Computed values

| Crystal | Space group | System | Method | Remark | Result |
|---|---|---|---|---|---|
| Fe2C | Pnnm | -1.5% biaxial strain in the (100) plane | PBEsol | - | N(E) within ~0.2 eV of E$_F$ 0.828 states/eV per atom; spin polarization near E$_F$ -50.49 %; max. atomic spin moment m$_s$ 1.519 Bohr magnetons; direction-averaged in-plane stress σ$_{ip}$ (positive for tension) -4.867 GPa |
| magnesium tin nitride (MgSnN$_2$) | R$\bar{3}$m, No. 166 | - | PBE | - | N(E) within ~0.2 eV of E$_F$ 0.217 states/eV per atom; mean Fermi velocity ⟨v$_F$⟩ 2.485 10⁵ m/s |
| TiTaRu2 | P4/mmm | +0.5% biaxial strain in the (001) plane | PBE | doubtful: the average over energy may be far from the value at the Fermi level itself, and can even change the other way | N(E) within ~0.2 eV of E$_F$ 0.816 states/eV per atom |
| HfZrN | Cmmm, No. 65 | using the HfTiN cell parameters | PBE | - | N(E) within ~0.2 eV of E$_F$ 0.466 states/eV per atom |
| tantalum(IV) telluride (TaTe$_2$) | - | isolated sheet | r2SCAN | - | N(E) within ~0.2 eV of E$_F$ 0.884 states/eV per atom; mean 2D Young's modulus 71.37 N/m |
| W$_2$MoSi$_6$ | Fmmm, No. 69 | ε_[010] = +1.6%, uniaxial | LDA | - | N(E) within ~0.2 eV of E$_F$ 0.109 states/eV per atom |
| ordered In$_{0.5}$Ga$_{0.5}$As | R$\bar{3}$m, No. 166 | +0.8% (0001) biaxial strain | PBE+D4 | - | N(E) within ~0.2 eV of E$_F$ 0.539 states/eV per atom; mean Fermi velocity ⟨v$_F$⟩ 7.811 10⁵ m/s; strain energy per atom 0.585 meV atom⁻¹; direction-averaged in-plane stress σ$_{ip}$ (positive for tension) 0.521 GPa |
| Mg$_2$LiPd | Fm$\bar{3}$m, No. 225 | using the Mg$_2$PtPd cell parameters | WC | - | N(E) within ~0.2 eV of E$_F$ 0.383 states/eV per atom; mean Fermi velocity ⟨v$_F$⟩ 8.462 10⁵ m/s |
| Hf$_2$ZrVN$_4$ | Pmm2, No. 25 | - | PBE | doubtful | N(E) within ~0.2 eV of E$_F$ 0.467 states/eV per atom |
| ZrTi$_3$Si$_3$Ge | Pm, No. 6 | -1.5% (010) biaxial strain | PBEsol | - | N(E) within ~0.2 eV of E$_F$ 0.276 states/eV per atom; strain energy per atom 6.236 meV atom⁻¹; direction-averaged in-plane stress σ$_{ip}$ (positive for tension) -4.422 GPa |
| Au$_2$Ag$_3$Cu$_3$ | P4mm, No. 99 | - | LDA | doubtful | N(E) within ~0.2 eV of E$_F$ 0.228 states/eV per atom |
| AgCu5Al2 | R-3m | - | PBE | - | N(E) within ~0.2 eV of E$_F$ 0.276 states/eV per atom |